{"formula": "CO2 adsorbed on Rh(211) precovered with 5.6 CO per nm²", "case": "1.07 nm² cell", "xc": "RPBE//rev-vdW-DF2", "remark": "the same calculation in rev-vdW-DF2 missed its lab check on clean surfaces", "adsorption energy (negative if bound) [eV]": 0.10}
{"formula": "rhombohedral BaTiO₃", "sg": "R3m", "case": "interstitial Na (Naᵢ)", "xc": "HSE06", "remark": "this charge state isn't settled", "distance from the Na atom to its nearest neighbour, O (charge +1) [Å]": 2.06, "distance from the Na atom to its nearest neighbour, O (charge 0) [Å]": 2.08}
{"formula": "bare WC(0001), ending in W", "case": "ordered monolayer of the amine C8H19N (R-NH2 → RNH2*, R = octyl), surface density 3.9 molecules per nm², 2 in each cell", "xc": "optB88-vdW on rev-vdW-DF2 geometries", "remark": "not checked against measurements", "reaction energy per molecule (from the uncoated surface and the gas, negative if favourable) [eV]": -2.00}
{"formula": "monoclinic ZrO₂", "sg": "P2₁/c", "case": "Ge-for-Zr substitution (GeZr), neutral charge state, 1e20 cm⁻³, cell setting with a < b < c", "xc": "HSE06 (partly with r2SCAN force constants) + T-matrix and Boltzmann transport", "remark": "the same calculation in r2SCAN missed its lab check; the host's anharmonic force constants fit less well than usual", "lattice thermal conductivity at 300 K (along a) [W/(m K)]": 9.44, "lattice thermal conductivity at 300 K (along b) [W/(m K)]": 9.92, "lattice thermal conductivity at 300 K (perpendicular to a and b) [W/(m K)]": 8.24}
{"formula": "cubic BAs", "sg": "F-43m", "case": "Ti-for-B substitution (TiB), charge state -1, 2 unpaired electrons, off-site Ti resembling a vacancy-interstitial pair, free-carrier scattering neglected, defect concentration 1 × 10²⁰ cm⁻³", "xc": "PBEsol (partly with r2SCAN force constants) + T-matrix and Boltzmann transport", "remark": "the same calculation in r2SCAN missed its lab check on dopants that give free carriers; leaves out scattering by the defect's spin or reorientation; from a small supercell, whose images affect the defect strongly; sensitive to a small gap between the defect's levels", "lattice thermal conductivity at 300 K (free paths limited by boundaries to 20 nm) [W/(m K)]": 13.1, "lattice thermal conductivity at 300 K (free paths limited by boundaries to 100 nm) [W/(m K)]": 24.6, "lattice thermal conductivity at 300 K (free paths limited by boundaries to 1000 nm) [W/(m K)]": 39.5}
{"formula": "InSb:Al (F-43m, N_Al = 4.5×10²⁰ cm⁻³, 3.12% of In sites)", "case": "periodic doping, neutral charge state, lattice vectors held at pristine r2SCAN+rVV10 values, SOC off", "xc": "TASK on r2SCAN geometries", "remark": "not checked against measurements", "number of free carriers per dopant in the host's bands": 0.00}
{"formula": "alpha-quartz SiO₂", "case": "S–S complex (SO–SO), charge +1, spin 1/2, about C2 symmetry, nucleus: Si with 3 O at 1.59 to 1.60 Å and 1 S at 2.15 Å, 2.15 Å from the atom with the most spin, mean of 2 alike", "xc": "DD-PBE0 on HSE06 geometries", "remark": "the isotropic part lacks core polarization", "isotropic ²⁹Si hyperfine coupling a [MHz]": 1.31, "axial ²⁹Si hyperfine coupling b (A∥ = a + 2b) [MHz]": -1.21}
{"formula": "an intermediate of the gas-phase ligand exchange Ru(Me-amd)2(CO)2 + BCl3 → Ru(Me-amd)Cl(CO)2 + BCl2N(C(CH3)(NCH3))(CH3)", "case": "singlet, with both the old and the new bonds; Me-amd: N,N'-dimethylacetamidinate", "xc": "r2SCAN-D4//ωB97X-D3(BJ)", "remark": "not checked against measurements", "enthalpy at 298 K relative to the separated reactants [kJ/mol]": -114.5}